Calculated properties

When Cu occupying an interfacial Si site in the coincidence-matched Si-terminated CoSi₂(111)/Ru(0001) heterostructure (one solute atom per 0.86 nm², matched at 7:13 surface cells, rotated by 5.2°, Ru strained by 2% and 2%) is calculated with RPBE (remark: the same calculation in r2SCAN missed its lab check; an idealized interface, with no sites tried inside the Ru; the conductor would break within itself first), the Rice-Wang change in work of separation per solute atom, solute on the CoSi₂ fracture surface (negative if embrittling) is 0.22 eV. We ran PBEsol on rescaled r2SCAN geometries on a free-standing (110) nanofilm (thickness 1.74 nm) of TaC [Fm-3m, #225] (11 atomic layers) and found that its density of states at the Fermi level is 0.345 states/(eV atom). When an O atom (bonded to 4 In; 3.05 Å from the defect) at interstitial H (charge +1; as a hydroxyl; nearest metals In at 2.7 Å, Zn at 2.7 Å, In at 2.8 Å, In at 2.9 Å and In at 3.2 Å) in amorphous In-Zn mixed oxide with a molar In-to-Zn ratio of 5:1 is calculated with LAK on r2SCAN geometries (remark: such values missed their lab check; a learned potential made the glass; includes a lasting rearrangement of the glass), the C_Q(¹⁷O) is 2.89 MHz. When the reaction MoHCp(CO)3* → MoH(cyclo[CCHCHCHCH])(CO)3* + H* on Mo(110) precovered with 9.1 CO per nm² (1.75 nm² cell) is calculated with harmonic transition-state theory on optB88-vdW//rev-vdW-DF2 (remark: the same calculation in rev-vdW-DF2 missed its lab check on clean surfaces' barriers; the barrier may be too high, as the path starts above the reactants' lowest state; a lower path, on which other bonds change too, may exist; may be too fast, as any rise to the separated fragments isn't counted), the 200 °C forward rate constant, log10(k/s⁻¹) is -16.9, the 300 °C forward rate constant, log10(k/s⁻¹) is -11.6 and the 400 °C forward rate constant, log10(k/s⁻¹) is -7.8. We ran r2SCAN on solute Pd atoms in OsAl [Pm-3m, #221] (rich limits set by the pure elements or spontaneous vacancies, ignoring other compounds) (remark: this method missed its lab check; this route is in doubt) and found that its activation energy for Os-vacancy-mediated diffusion at equilibrium under Os-rich conditions, referenced to the most stable site is 4.30 eV, its equilibrium activation energy for diffusion by the Al vacancy mechanism, relative to its most stable site (Os-rich limit) is 8.45 eV, its equilibrium activation energy for diffusion by the Os vacancy mechanism, relative to its most stable site (Al-rich limit) is 3.42 eV and its activation energy for Al-vacancy-mediated diffusion at equilibrium under Al-rich conditions, referenced to the most stable site is 11.11 eV. When the elementary step TiBr₄* → TiBr₃* + Br* on the Al-terminated (110) surface of Al₃Ti at a preadsorbed Al coverage of 17.1 nm⁻² (1.4 nm² cell) is calculated with r2SCAN+rVV10//rev-vdW-DF2 (remark: the same calculation in rev-vdW-DF2 missed its lab check on clean surfaces' barriers; DFT didn't follow the whole path; it binds differently on the clean surface; the clean surface's value is doubtful), the difference in gas-referenced transition-state energy between the covered and clean surfaces (covered − clean) is 1.63 eV. When a defect pair of Ag at the Cd position and P at the Te position in CdTe (charge +2) is calculated with r2SCAN, the q_Bader(Te) averaged over 2 atoms 4.9 Å from the defect center is -0.58 e, the q_Bader(Te) averaged over 2 atoms 5.0 Å from the defect center is -0.57 e, the q_Bader(Cd) averaged over 2 atoms 5.1 Å from the defect center is 0.60 e, the Te Bader charge (one atom, 5.8 Å from the defect center) is -0.57 e and the Cd Bader charge (one atom, 5.8 Å from the defect center) is 0.60 e. When one Ar atom in HfAl₂O₅ with an amorphous structure is calculated with transition-state theory on rev-vdW-DF2 on r2SCAN+rVV10 geometries (remark: not checked against measurements; a learned potential made the glass; uncertain by an order of magnitude or more; a real film may be far more permeable; in some cells the top is approximate, as no saddle converged, or one of the path's saddles is unconfirmed, so the barrier may be too low, or a lower path may be missing), the log10 of the permeability coefficient in mol/(m·s·Pa) at infinite dilution and 25 °C, median over 5 simulation cells is -105.0, the log10 of the permeability coefficient in mol/(m·s·Pa) at infinite dilution and 200 °C, median over 5 simulation cells is -71.5 and the log10 of the permeability coefficient in mol/(m·s·Pa) at infinite dilution and 400 °C, median over 5 simulation cells is -54.6.